Calculated properties

Calculations on a complex of a F atom occupying an O lattice site and a Ga vacancy defect in beta-Ga2O3 (charge 0, spin 1, on the Ga site with 4 O at a mean 1.84 Å and the O site with 3 Ga at a mean 1.91 Å, about C1 symmetry, nucleus: O with 3 Ga at 1.86 to 2.01 Å, 4.91 Å from the atom with the most spin) with DD-PBE0 on HSE06 geometries yield an isotropic ¹⁷O hyperfine coupling a of -28.2 MHz, an axial ¹⁷O hyperfine coupling b (A∥ = a + 2b) of -40.5 MHz and a net spin on the atom (in its Voronoi cell) of 0.498 electrons.
With r²SCAN+rVV10, we obtain for one Li atom on free-standing pristine monolayer 1T-HfS2 (remark: this method missed its lab check) a binding energy (at its deepest site, against the free atom, positive if bound) of 2.83 eV and an energy relative to bulk Li (at its deepest site) of -1.21 eV.
With scalar-relativistic r²SCAN, we obtain for a free pair of neutral xenon and rhenium atoms (ΔE = E_pair − ΣE_atom, lowest electronic state identified) (remark: not checked against measurements; lacks spin-orbit coupling, which matters here) an interaction energy (2 Å apart) of 6.590 eV, an interaction energy (2.2 Å apart) of 3.251 eV, an interaction energy (2.4 Å apart) of 1.654 eV, an interaction energy (2.6 Å apart) of 0.899 eV, an interaction energy (2.8 Å apart) of 0.515 eV and an interaction energy (3 Å apart) of 0.301 eV.
With PBEsol ΔSCF on r²SCAN+rVV10 geometries, we obtain for a C atom (bonded to O and N) of gaseous isocyanic acid (HNCO) (isolated molecule) a core-level C 1s binding energy (from the vacuum level, calibrated to one measured line) of 295.66 eV and a core-level C 1s binding-energy shift (relative to C bonded to 4 H in gaseous CH4) of 4.82 eV.